Simulation summary

When a Nb atom occupying a Zn lattice site in zinc-blende ZnTe is calculated with hybrid DFT (HSE06) (remark: spin-orbit coupling matters here, and is left out; less sure for a partly filled d or f shell), the ε(1+/0) − Ev is 1.40 eV and the Ec − ε(1+/0) is 0.92 eV.

We ran hybrid DFT (HSE06) on B on Si's site with added H near the interface of pseudomorphic Si0.75Ge0.25 on Si(001) (3.4 Å into the Si0.75Ge0.25 from interface 1) (remark: one site in one model; one charge is only metastable; the passivant doesn't stay bonded at the defect; this method missed its lab check) and found that its energy of the 0/-2 transition level relative to the valence-band edge of Si0.75Ge0.25 is 0.99 eV.

When a Sb atom occupying a La lattice site in A-lanthanum(III) oxide (net spin 1 μB at charge -1 and 0 μB at charge -2, in a metastable form at charge -1) is calculated with hybrid DFT (HSE06) (remark: one charge is never the lowest (negative U)), the configuration coordinate displacement ΔQ for the -1/-2 transition is 3.78 amu^½ Å and the max. atomic displacement, -1/-2 is 0.21 Å.

We ran hybrid DFT (HSE06) on interstitial Rh in wurtzite gallium(III) nitride in P6_3mc, #186 (charge +2, spin 1/2, about Cs symmetry, nucleus: N with 4 Ga at 1.95 to 2.02 Å and 1 Rh at 2.41 Å, 2.41 Å from the atom with the most spin) and found that its ¹⁴N principal hyperfine coupling constant (smallest in magnitude) is 37.3 MHz, its ¹⁴N A-tensor eigenvalue of intermediate magnitude is 37.7 MHz, its largest-magnitude principal component of the nitrogen-14 hyperfine interaction is 58.1 MHz and its core-polarization contribution to the ¹⁴N isotropic hyperfine coupling constant is -6.46 MHz.